We ran r2SCAN+rVV10 on the (100) surface plane of NaAlI₄ (sodium aluminum iodide) [I4̄, tetragonal] (d_slab = 17.8 Å) and found that its ionisation energy is 6.80 eV. We ran HSE06@PBE on the (101̄0) surface plane of PbCdSe₂ [P6₃mc, hexagonal] (d_slab = 3.7 Å) and found that its ionisation energy is 5.52 eV. We ran r2SCAN+D3(BJ)-ATM on the (100) surface plane of KHg₂AlS₄ [I222, orthorhombic] (d_slab = 12.8 Å) and found that its ionisation energy is 6.26 eV. We ran r2SCAN on the (11-20) surface of CaZnOS [P63mc] (5.6 Å film) and found that its ionisation energy is 5.30 eV. We ran HISS+SOC on the (010) surface plane of SrCuInSe₃ [P2₁/m, monoclinic] (d_slab = 6.1 Å) and found that its ionisation energy is 5.21 eV. When the (001) surface of ZnAs2 [P43212] (9.7 Å film) is calculated with LDA, the ionisation energy is 4.97 eV. We ran HSEsol on a sheet of Y2GeCl2 and found that its ionisation energy is 4.47 eV. When the (112̄0) surface plane of MgCuAs [P3m1, trigonal] (d_slab = 8.2 Å) is calculated with r2SCAN+D3(BJ)-ATM, the ionisation energy is 4.47 eV. We ran HSE06 on the (100) surface plane of perovskite sodium iron trifluoride (d_slab = 11.3 Å) and found that its ionisation energy is 5.35 eV. When the (100) surface plane of Ba₂CdB₂O₆ [C2/m, monoclinic] (d_slab = 8.5 Å) is calculated with HSE03, the ionisation energy is 4.97 eV. We ran LDA on a sheet of WSSe [Pm, monoclinic] (2 monolayers) (remark: doubtful) and found that its ionisation energy is 5.49 eV. When the (101) surface plane of LaAuO [P4/nmm, tetragonal] (d_slab = 14.1 Å) is calculated with HSE12s, the ionisation energy is 4.15 eV. When the (112̄0) surface plane of Ga₃B₂P₃Sb₂ [R3m, rhombohedral] (d_slab = 5.6 Å) is calculated with PBEsol, the ionisation energy is 4.88 eV. When Se on the S site (site 2 of 2) in a sheet of ordered W₀.₇₅Mo₀.₂₅STe (1 out of 12) is calculated with BEEF-vdW, the ionisation energy is 5.32 eV. We ran WC on the (100) surface plane of Pb₄CdS₃Se₂ [I4mm, tetragonal] (d_slab = 4.2 Å) and found that its ionisation energy is 5.00 eV. We ran r2SCAN+D4 on the (100) surface plane of BaAl₂S₄ (barium aluminum sulfide) [I422, tetragonal] (d_slab = 15.3 Å) and found that its ionisation energy is 6.43 eV. When the (100) surface plane of K₃H₂F [Immm, orthorhombic] (d_slab = 5.8 Å) is calculated with HSE06, the ionisation energy is 4.06 eV. We ran rMS-RPBEl on the (010) surface plane of In₃SbS₆ [P2₁/m, monoclinic] (d_slab = 3.8 Å) and found that its ionisation energy is 6.08 eV. When the (001) surface plane of tetragonal sodium tetrathioantimonate [P4̄2₁c, tetragonal] (d_slab = 10.8 Å) is calculated with PBEsol, the ionisation energy is 6.18 eV. We ran HISS on the (112̄0) surface plane of ordered In₀.₂₅Al₀.₇₅P₀.₂₅As₀.₇₅ [R3m, rhombohedral] (d_slab = 6.1 Å) and found that its ionisation energy is 6.07 eV. When the (100) surface plane of CuGa₂AsSe₂ [Cmc2₁, orthorhombic] (d_slab = 11.9 Å) is calculated with HSE06, the ionisation energy is 5.04 eV. When the (010) surface plane of MgSiPAs [Cc, monoclinic] (d_slab = 12.4 Å) is calculated with PBEsol, the ionisation energy is 5.30 eV. When the (100) surface plane of AlB₅N₆ [C2, monoclinic] (d_slab = 11.9 Å) is calculated with TASK, the ionisation energy is 6.98 eV. When a sheet of Bi₂Sb₃GaTe₉ [Cm, monoclinic] (2 monolayers) is calculated with HSE06+D3(BJ) (remark: doubtful: this k-mesh is coarse for a metal), the ionisation energy is 5.24 eV.